Simulation summary

C12H16CdK2N12O16 [C2/m] by r²SCAN+rVV10 -> elastic stiffness constant C46 5.6 GPa
In₄NiBa [Cmcm] by r2SCAN -> elastic stiffness constant C11 94.8 GPa, elastic stiffness constant C12 29.2 GPa, elastic stiffness constant C13 44.4 GPa, elastic stiffness constant C22 80.4 GPa, elastic stiffness constant C23 27.3 GPa, elastic stiffness constant C33 85.4 GPa
Au₂Ho₅Sb [I4/mcm] by r2SCAN -> elastic stiffness constant C11 106 GPa, elastic stiffness constant C12 56.0 GPa, elastic stiffness constant C13 58.6 GPa, elastic stiffness constant C33 95.5 GPa, elastic stiffness constant C44 43.8 GPa, elastic stiffness constant C66 20.1 GPa
skutterudite Os₄CeP₁₂ by r2SCAN -> elastic stiffness constant C11 367 GPa, elastic stiffness constant C12 98.9 GPa, elastic stiffness constant C44 129 GPa
Al₃AuCa₂ [P6₃/mmc] by r2SCAN -> elastic stiffness constant C11 137 GPa, elastic stiffness constant C12 40.0 GPa, elastic stiffness constant C13 35.5 GPa, elastic stiffness constant C33 149 GPa, elastic stiffness constant C44 52.2 GPa
CdSmCsSe₃ [Cmcm] by r²SCAN+rVV10 -> elastic stiffness constant C44 9.3 GPa, elastic stiffness constant C55 23.1 GPa, elastic stiffness constant C66 16.3 GPa
ordered W₀.₅Mo₀.₅ [P2₁/m] by r2SCAN -> elastic stiffness constant C44 143 GPa, elastic stiffness constant C55 156 GPa, elastic stiffness constant C66 156 GPa, elastic stiffness constant C15 -0.2 GPa, elastic stiffness constant C25 20.9 GPa, elastic stiffness constant C35 -20.4 GPa
CaHAsO4·2H2O [Cc] by r²SCAN+rVV10 -> elastic stiffness constant C46 -2.1 GPa
AuO₂F [C222₁] by r²SCAN+rVV10 -> elastic stiffness constant C44 28.3 GPa, elastic stiffness constant C55 24.7 GPa, elastic stiffness constant C66 6.8 GPa
ordered Ba₀.₅Sr₂.₅Bi₂ [C2/m] by r²SCAN+rVV10 -> elastic stiffness constant C46 0.0 GPa
ordered CaSe₀.₂₅S₀.₇₅ [P2/c] by r2SCAN -> elastic stiffness constant C44 47.3 GPa, elastic stiffness constant C55 47.4 GPa, elastic stiffness constant C66 40.9 GPa, elastic stiffness constant C15 -9.2 GPa, elastic stiffness constant C25 9.1 GPa, elastic stiffness constant C35 0.0 GPa
LaRu2GeC [Cmcm] by r2SCAN -> elastic stiffness constant C44 43.8 GPa, elastic stiffness constant C55 94.9 GPa, elastic stiffness constant C66 67.7 GPa
Cr₅CsSe₈ [C2/m] by r2SCAN -> elastic stiffness constant C11 96.2 GPa, elastic stiffness constant C12 29.5 GPa, elastic stiffness constant C13 29.3 GPa, elastic stiffness constant C22 120 GPa, elastic stiffness constant C23 30.7 GPa, elastic stiffness constant C33 90.2 GPa
Al₂Ba₃Ge₂ [Immm] by r2SCAN -> elastic stiffness constant C11 88.9 GPa, elastic stiffness constant C12 14.0 GPa, elastic stiffness constant C13 17.7 GPa, elastic stiffness constant C22 66.7 GPa, elastic stiffness constant C23 23.3 GPa, elastic stiffness constant C33 61.5 GPa
tellurium dioxide [C2/c] by r²SCAN+rVV10 -> elastic stiffness constant C44 16.4 GPa, elastic stiffness constant C55 37.4 GPa, elastic stiffness constant C66 18.4 GPa, elastic stiffness constant C15 8.1 GPa, elastic stiffness constant C25 -5.7 GPa, elastic stiffness constant C35 -13.2 GPa
Ba2Au6ZnSn [C2/m] by r2SCAN -> elastic stiffness constant C11 83.1 GPa, elastic stiffness constant C12 53.2 GPa, elastic stiffness constant C13 53.2 GPa, elastic stiffness constant C22 64.8 GPa, elastic stiffness constant C23 56.3 GPa, elastic stiffness constant C33 91.5 GPa
Tl2SnS3 [C2/m] by r²SCAN+rVV10 -> elastic stiffness constant C11 38.5 GPa, elastic stiffness constant C12 24.4 GPa, elastic stiffness constant C13 16.9 GPa, elastic stiffness constant C22 71.5 GPa, elastic stiffness constant C23 14.7 GPa, elastic stiffness constant C33 52.9 GPa
Ti2NiP5 [Pnma] by r2SCAN -> elastic stiffness constant C44 105 GPa, elastic stiffness constant C55 95.0 GPa, elastic stiffness constant C66 120 GPa
CeK₂Br₂Cl₄ [C2/m] by r²SCAN+rVV10 -> elastic stiffness constant C44 2.4 GPa, elastic stiffness constant C55 4.5 GPa, elastic stiffness constant C66 4.3 GPa, elastic stiffness constant C15 -1.5 GPa, elastic stiffness constant C25 -0.5 GPa, elastic stiffness constant C35 1.6 GPa
FeZnP₂O₇ [P-1] by r²SCAN+U -> elastic stiffness constant C45 -8.2 GPa, elastic stiffness constant C46 -1.0 GPa, elastic stiffness constant C56 -1.7 GPa
Ru2Pt [I4/mmm] by r2SCAN -> elastic stiffness constant C11 624 GPa, elastic stiffness constant C12 104 GPa, elastic stiffness constant C13 201 GPa, elastic stiffness constant C33 495 GPa, elastic stiffness constant C44 176 GPa, elastic stiffness constant C66 142 GPa
MnLiP₃O₉ [P2₁2₁2₁] by r²SCAN+U -> elastic stiffness constant C11 132 GPa, elastic stiffness constant C12 59.8 GPa, elastic stiffness constant C13 50.0 GPa, elastic stiffness constant C22 140 GPa, elastic stiffness constant C23 37.5 GPa, elastic stiffness constant C33 141 GPa
SnHgCu₂Se₂S₂ [Fmm2] by r2SCAN -> elastic stiffness constant C44 30.8 GPa, elastic stiffness constant C55 28.3 GPa, elastic stiffness constant C66 13.6 GPa
potassium hexaiodorhenate [P2₁/c] by r²SCAN+rVV10 -> elastic stiffness constant C44 9.5 GPa, elastic stiffness constant C55 8.5 GPa, elastic stiffness constant C66 4.5 GPa, elastic stiffness constant C15 1.2 GPa, elastic stiffness constant C25 0.6 GPa, elastic stiffness constant C35 -1.4 GPa